Calculated properties

compound  space group  system  functional  remark  e²qQ/h for ⁶⁹Ga [MHz]  ∫(ρ↑ − ρ↓) dV over the atom's Voronoi cell [electrons]
wurtzite GaN  P63mc  B on Ga's site next to Mn on Ga's site, charge 0, spin 2, about C1 symmetry, nucleus: Ga with 4 N at 1.94 to 1.96 Å, 3.24 Å from the atom with the most spin  PBEsol on HSE06 geometries  -  2.92  0.013
β-Ga<sub>2</sub>O<sub>3</sub>  No. 12  Ti-O pair (Ti<sub>Ga</sub>–O<sub>i</sub>), charge 0, spin 1/2, on the Ga site with 6 O at a mean 2.00 Å, about C1 symmetry, nucleus: Ga with 6 O at 1.88 to 2.14 Å, 3.35 Å from the atom with the most spin  DD-PBE0 on HSE06 geometries  this charge is never the stable one  -20.2  -0.001